DFT results

Within HSE, monoclinic Pr₂Te₄O₁₁ (C2/c) is found to have a ΔHf of -1.81 eV/atom.